Calculated properties

When Ba₂Co(SeO₃)₃ (#2) is calculated with r2SCAN+U, the mean atomic volume is 16.6 A^3/atom.

When Sc₃InS₆ (scandium indium sulfide) (#15) is calculated with HSE06, the total magnetic moment per atom is 0.00 Bohr magnetons per atom.